Calculated properties

monoclinic hafnium oxide, Cu interstitial defect next to Sr replacing Hf, net charge +1 e
functional: r2SCAN meta-GGA
remark: such values missed their lab check
initial-state shift in O 1s core-electron binding energy (ΔCEBE) from its perfect-crystal value, for a single atom 1.4 Å from the defect center: 1.08 eV
initial-state shift in O 1s core-electron binding energy (ΔCEBE) from its perfect-crystal value, for a single atom 1.5 Å from the defect center: 1.19 eV
initial-state shift in O 1s core-electron binding energy (ΔCEBE) from its perfect-crystal value, for a single atom 2.4 Å from the defect center: -0.14 eV
initial-state shift in O 1s core-electron binding energy (ΔCEBE) from its perfect-crystal value, for a single atom 2.7 Å from the defect center: -0.42 eV
initial-state shift in O 1s core-electron binding energy (ΔCEBE) from its perfect-crystal value, for a single atom 2.9 Å from the defect center: -0.21 eV
initial-state shift in O 1s core-electron binding energy (ΔCEBE) from its perfect-crystal value, for a single atom 3.0 Å from the defect center: 0.28 eV